Calculated properties

| compound | space group | case | theory | remark | electron work function [eV] |
|---|---|---|---|---|---|
| ScPt2Zn2Ga2 | R-3m | (0001) surface, 13.8 Å film | r2SCAN-L | - | 3.98 |
| AlB$_{2}$P$_{2}$As | - | (100) film, thickness: approx. 9 Å, indexing: ordered cell, substitution: N for outermost As | r²SCAN | - | 4.84 |
| MgPdF$_{4}$ | Cmmm | (010)-oriented surface, 13.3-Å-thick slab | MS0 | - | 5.98 |
| hR24-WB3 | R-3m | (10-10) surface, 6.0 Å film | GGA-PBEsol | - | 5.42 |
| Mn$_{5}$ZnGa$_{2}$ | I4/mmm | (100)-oriented surface, 5.6-Å-thick slab | GGA-PBEsol | doubtful | 4.49 |
| Hf$_{4}$TiZn$_{5}$ | P4/mmm | (101)-oriented surface, 9.5-Å-thick slab | GGA-PBEsol | - | 4.08 |
| EuCdPb | P6$_{3}$mc | (11-20)-oriented surface, 5.0-Å-thick slab | GGA-PBEsol | - | 3.56 |
| TaAlSi | P3$_{2}$12 | (0001)-oriented surface, 9.0-Å-thick slab | GGA-PBEsol | - | 4.10 |
| (100)-oriented BaPdSiGe₂ surface | I4mm | 4.5 Å thick layer | DFT-LDA | - | 3.82 |
| LaAgCu | - | (110) film, thickness: approx. 8 Å, indexing: ordered cell, substitution: Y for outermost La | r²SCAN | - | 2.68 |
| ZrV$_{2}$B$_{2}$ | I4/mmm | (100)-oriented surface, 6.8-Å-thick slab | r²SCAN | - | 4.18 |
| Co$_{2}$In$_{3}$ | P-3m1 | (0001)-oriented surface, 10.5-Å-thick slab | GGA-PBEsol | - | 4.41 |
| ScNbB$_{3}$ | Cmcm | (001)-oriented surface, 7.8-Å-thick slab | GGA-PBEsol | - | 3.84 |
| La$_{2}$CuSn$_{6}$ | Amm2 | (010)-oriented surface, 8.9-Å-thick slab | HSE | - | 3.99 |
| K3WS4 | I-43m | (001) surface, 15.2 Å film | GGA-PBEsol | - | 3.22 |
| Y$_{3}$FeAg | P2$_{1}$/m | (010)-oriented surface, 5.7-Å-thick slab | r²SCAN | - | 2.87 |
| SrMg$_{4}$Ag$_{2}$ | P4$_{2}$/mnm | (001)-oriented surface, 11.4-Å-thick slab | vdW-DF-C09 | - | 2.99 |
| Pt$_{4}$Cu | I4/m | (110)-oriented surface, 12.9-Å-thick slab | HSE | - | 5.34 |
| MgIr$_{8}$ | - | (110) film, ~12 Å slab cut parallel to {100} of the cubic parent structure, with Co occupying the outermost Ir sites | HISS | doubtful | 3.24 |
| HfZrTaS$_{6}$ | Cm | sheet, 1-layer | TASK | doubtful | 5.05 |
| Nb$_{2}$MoCo | P4/mmm | (110)-oriented surface, 8.9-Å-thick slab | GGA-PBEsol | - | 4.58 |
| CaScTaIr$_{2}$ | I-4m2 | (100)-oriented surface, 4.3-Å-thick slab | MS-B86bl | - | 3.18 |
| TcP$_{3}$ | Pnma | (010)-oriented surface, 6.1-Å-thick slab | vdW-DF3-opt1 | - | 4.95 |
| PdNiIn3 | P-3m1 | (10-10) surface, 15.4 Å film | DFT-LDA | - | 4.47 |